* Sr2YWO6 (space group P21/c, monoclinic): r2SCAN+U bulk modulus 144 GPa
* SrCuCrTe3 (space group Cmcm, orthorhombic): r2SCAN+rVV10 bulk modulus 48 GPa
* Li2VF5 (space group C2/c, monoclinic): r2SCAN+U bulk modulus 60 GPa
* Ca3IrN3 (space group Cmcm, orthorhombic): r²SCAN bulk modulus 98 GPa